crystal	symmetry	theory	result
Am2O5S2Ti2	I4/mmm	r²SCAN	modulus of the sulfur nuclear quadrupole coupling e²Qq/h 0.642 MHz; highest NQR transition frequency for S 0.321 MHz
Au2BaLaSb2	P63/mmc	r2SCAN+rVV10	Im ε_inter at ħω = 0.5 eV 4.6; Im ε_inter at ħω = 0.75 eV 4.3; Im ε_inter at ħω = 1 eV 5.7; Im ε_inter at ħω = 1.25 eV 13; Im ε_inter at ħω = 1.5 eV 22; Im ε_inter at ħω = 2 eV 11
CuFe2O10P2	P21/c	r2SCAN+U	⟨q_Bader⟩(Cu) 1.41 e; ⟨q_Bader⟩(Fe) 2.04 e; ⟨q_Bader⟩(P) 3.89 e; ⟨q_Bader⟩(O) -1.33 e
BaHgO2	P6322	r²SCAN	B0 57 GPa
In5IrPr	P4/mmm	r²SCAN	mean atoms-in-molecules (AIM) basin volume for Pr 21.7 Å3; mean atoms-in-molecules (AIM) basin volume for Ir 24.9 Å3; mean atoms-in-molecules (AIM) basin volume for In 23.9 Å3
Al2GeHgI8	C2/m	r2SCAN+rVV10	dNN(Al–I) 2.50 Å; dNN(Ge–I) 3.01 Å; dNN(Hg–I) 3.75 Å
AsCaFeO5	P212121	r2SCAN+U	B0 79 GPa
C13H13N3O5	P-1	HSE	calculated E_gap 2.06 eV